Computed values

Formula, Symmetry, System, Theory, Result
InLaCl6, C2/c, -, HSE06+D3(BJ), calculated smallest direct gap 4.904 eV
Be2HgCdMg4Se8, Pm, -, HSE06, calculated smallest direct gap 2.066 eV
S (sulfur), P3221, -, HSE06+D3, calculated smallest direct gap 3.642 eV
Sc3SbIn2F14, Imm2, under 10 GPa, HSE06, calculated smallest direct gap 4.689 eV
Na2UO4, Pbam, -, HSE06, calculated smallest direct gap 3.896 eV; hole mass (harmonic mean over directions) 3.191 m_e
NbTlBa2O6, R-3, -, r²SCAN, calculated smallest direct gap 2.829 eV
Cd5SSeTe3, R3m, -, HSE06, calculated smallest direct gap 0.995 eV
MgCa2Si2S7, P-421m, -, DD-PBE0, calculated smallest direct gap 4.792 eV; median energy of the optical transitions 8.423 eV